Calculated properties

Ge2O6Ti (No. 149) was studied in hybrid DFT (HSE06), where its theoretical smallest direct band-gap energy Eg,dir equals 3.84 eV, its theoretical SOC-corrected band gap equals 3.84 eV, its ρ equals 5.61 g cm⁻³ and its ΔE vs. competing phases equals 67 meV atom⁻¹.
CaO10Si2Sr5 (No. 4) was studied in hybrid DFT (HSE06), where its theoretical smallest direct band-gap energy Eg,dir equals 5.58 eV, its ρ equals 4.48 g cm⁻³ and its ΔE vs. competing phases equals 23 meV atom⁻¹.
Within hybrid DFT (HSE06), I3KP2Sr4 (No. 71) is found to have a theoretical smallest direct band-gap energy Eg,dir of 2.40 eV.
Cd2Na3O6Ta (No. 12) was studied in hybrid DFT (HSE06), where its theoretical smallest direct band-gap energy Eg,dir equals 4.07 eV.
GaNaO3Sr (No. 9) was studied in hybrid DFT (HSE06), where its theoretical smallest direct band-gap energy Eg,dir equals 4.49 eV and its theoretical SOC-corrected band gap equals 4.48 eV.
Hf2ZrSe6 (P-3m1) was studied in hybrid DFT (HSE06), where its theoretical smallest direct band-gap energy Eg,dir equals 1.85 eV and its theoretical SOC-corrected band gap equals 0.82 eV.
BaWS4 (Pnna) was studied in hybrid DFT (HSE06), where its theoretical smallest direct band-gap energy Eg,dir equals 2.33 eV.
Within hybrid DFT (HSE06), IO32Sr12Ta7 (No. 1) is found to have a theoretical smallest direct band-gap energy Eg,dir of 5.08 eV and a ρ of 6.05 g cm⁻³.